First-principles data

compound	symmetry	system	functional	substitution energy [eV]
N3 Nb2 Ta1	P2<sub>1</sub>/m	C on the N site (next to 2 Nb and 4 Ta), 1 in every 12 substituted	DFT (PBEsol)	1.2
CaYPd4Al2	P-6m2	La substituting for Y, 1 in 4	hybrid DFT (HSE06)	0.4